| Formula | Space group | Case | Functional | Remark | Computed E_g [eV] | expt. |
|---|---|---|---|---|---|---|
| Mg3P2 (magnesium phosphide) | P-3m1 | (11-20) face, film thickness 10.3 Å | PBE0@PBE | - | 2.15 | bulk Mg3P2 (Ia-3): band gap = 1.6 eV (approximate value) |
| zinc-blende CdTe | - | - | DFT (PBEsol) | - | 0.76 | band gap = 1.49 eV (300 K) |
| Ga3As2Sb | I-4m2 | (100) surface, 8.4 Å film | HSE06 hybrid DFT | - | 1.35 | - |
| InScZnO4 (indium scandium zinc oxide) | R3m | - | DFT (PBEsol) | - | 1.80 | - |
| GeBi2Se2Te2 | R3m | two-dimensional (2D) nanosheet, 1 monolayer | rev-vdW-DF2 | doubtful: the gap is so narrow that the bands may be crossed or inverted | 0.02 | - |
| Li-Ag-Al compound Li2AgAl | F-43m | (110) face, film thickness 11.0 Å | DFT (PBE) | - | 0.00 | - |
| Ag | - | (0001) film, about 7 Å thick, with Au for the outermost Ag | r2SCAN meta-GGA | - | 0.00 | - |
| YGaAl2O6 (yttrium gallium aluminum oxide) | R32 | - | HSE06@PBE | - | 4.36 | - |
| InGaSSe | R3m | - | HSE06@PBE | - | 1.32 | - |
| GeBiSbSe4 | R3m | - | HSE06 hybrid DFT | doubtful: the step to a band edge, which was taken from another method's bands, may not hold here | 0.18 | - |
| Ni3Au2Ag3Sn4 | P2/m | - | DFT-LDA | - | 0.00 | - |
| Ge3Si3C2 | P3m1 | (11-20) face, film thickness 8.4 Å | DFT (PBEsol) | - | 0.00 | - |
| SnGe3 | I-42d | - | DFT (PBEsol) | - | 0.00 | - |
| beta-LiPb | - | (110) face, film thickness 12.4 Å | r2SCAN meta-GGA | - | 0.00 | - |
| cubic BaPtAs | - | (001) face, film thickness 13.4 Å | DFT (PBEsol) | - | 0.00 | - |
| Ga2PSb | - | (11-20) film, about 8 Å thick ({110} on the underlying cubic axes), with As for the outermost Sb | DFT (PBE) | - | 0.97 | - |